Computed values

compound; symmetry; case; theory; electronic density of states near the Fermi level (within about 0.4 eV) [states/eV per atom]
La3Zn2Ga; Cmmm; neutral gallium-site vacancy, cell size N_atoms = 24; r2SCAN+SOC; 0.943